DFT results

Calculations on Ga3InPAs3 (space group Amm2) with SevenNet-0 (machine-learned potential) yield a mean atomic volume of 24.3 Å^3/atom.
With GAM, we obtain for Sr5BaSO3Te2 (space group Cm) an enthalpy of formation of -1.80 eV/atom.
With DFT-PBEsol, we obtain for RhPt (space group R-3m) an elastic modulus C13 of 196.9 GPa, an elastic modulus C33 of 494.8 GPa, an elastic modulus C44 of 126.0 GPa, a ν_H of 0.314, an isotropic aggregate V_P of 5.147 km s⁻¹ and an aggregate shear-wave velocity V_S of 2.680 km s⁻¹.
Calculations on Ta2MoN3 (space group P-62c) with DFT-HSE06 yield an elastic modulus C33 of 641.5 GPa, an elastic modulus C44 of 174.4 GPa, a ν_H of 0.296, an isotropic aggregate V_P of 6.549 km s⁻¹, an aggregate shear-wave velocity V_S of 3.526 km s⁻¹ and a θ_D from elastic constants of 525.8 K.
With DFT-PBEsol, we obtain for CsCl3 (space group R-3m) a direction-averaged optical dielectric constant of 3.412, a directionally averaged long-wavelength refractive index of 1.847 and a signed birefringence (n_ε − n_ω) of 0.643.
Calculations on LuSH (space group P63/mmc) with DFT-r2SCAN yield a minimum optical phonon frequency ω_min at the Γ point (imaginary modes negative) of 91.35 cm⁻¹.
With SevenNet-0 (machine-learned potential), we obtain for HgLi2GeTe4 (space group I-42m) an enthalpy of formation of -0.46 eV/atom.
With DD-PBE0, we obtain for K5AuCl4 (space group C2/m) a calculated direct gap E_g,dir of 5.501 eV.